With optB88-vdW, we obtain for a neutral Mo-on-W antisite in NbW2MoSe8 in P-6m2 (36-atom cell) a DOS near EF (about ±0.4 eV) of 0.242 states/eV per atom.
Calculations on cubic NiMg in Pm-3m with r2SCAN+rVV10 yield a DOS near EF (about ±0.4 eV) of 0.450 states/eV per atom.
With vdW-DF-C09, we obtain for a neutral Sc vacancy (site 3 of 4) in Sc7Cl10 in C2/m (51-atom cell) a DOS near EF (about ±0.4 eV) of 0.523 states/eV per atom.
Calculations on an antimony-on-silicon substitution (next to 4 Co and 6 Ni) in orthorhombic CoNi3Si2 in Pmc21 (site fraction 1/8) with r²SCAN yield a DOS near EF (about ±0.4 eV) of 0.480 states/eV per atom.
Calculations on trigonal NbWS2Se2 in P3m1 with LDA (remark: doubtful) yield a DOS near EF (about ±0.4 eV) of 0.382 states/eV per atom.
With r2SCAN+rVV10, we obtain for B substituting for C in Hf2CSn MAX phase in P63/mmc (1 in 8) a DOS near EF (about ±0.4 eV) of 0.329 states/eV per atom.
Calculations on a neutral nitrogen vacancy (site 2 of 4) in trigonal WMoN2 in P3m1 (32 atoms per supercell) with PBEsol yield a DOS near EF (about ±0.4 eV) of 0.404 states/eV per atom.
With TPSS, we obtain for Ga substituting for Si (site 2 of 5) in Si5C3Ge2 in Cm (1 in 15) a DOS near EF (about ±0.4 eV) of 0.173 states/eV per atom.
With rSCAN, we obtain for hexagonal ScSn3 in P63/mmc a DOS near EF (about ±0.4 eV) of 0.564 states/eV per atom.
Calculations on Hf substituting for Ta in TaNbCo4 in F-43m (1 in 4) with LDA yield a DOS near EF (about ±0.4 eV) of 1.443 states/eV per atom.
With LAK, we obtain for a boron-on-carbon substitution in Zr2InC MAX phase in P63/mmc (site fraction 1/8) a DOS near EF (about ±0.4 eV) of 0.307 states/eV per atom.
Calculations on Br substituting for Te in PtBiTe in P213 (1 in 8) with LDA yield a DOS near EF (about ±0.4 eV) of 0.437 states/eV per atom.